Crystal & Case & Functional & Remark & Result \\
\hline
pristine β-Si$_{3}$N$_{4}$(0001) & Zr atom (bonded to 3 N and C, and to 3 N of the surface) of intact adsorbed ZrCp(NMe2)3, θ = 0.67 nm⁻² & r2SCAN ΔSCF on r2SCAN+rVV10 geometries & its lab check passed, but had no case like this; the surface is metastable, as it has a lower form; partly dissociated, with a bond stretched by over 18%; its calibration, in a metal, may not carry over; less sure, as electrons probably drifted into a level that the hole pulls down; less sure for a transition metal in a compound & core-level Zr 3d5/2 binding energy (from the vacuum level of the adsorbate-free surface, calibrated to one measured line) 187.16 eV \\
a-GaZnO (Ga:Zn = 2:1) & O atom (bonded to 2 Ga and 1 Zn; 1.70 Å from the defect) at interstitial H (charge -1; as a hydroxyl; nearest metals Ga at 2.3 Å, Zn at 2.5 Å, Ga at 2.7 Å, Zn at 2.8 Å and Ga at 2.9 Å) & DFT-r2SCAN & such values missed their lab check; a learned potential made the glass; metals trap two of the electrons & quadrupole coupling C_Q of ¹⁷O 4.26 MHz; field-gradient asymmetry η 0.47 \\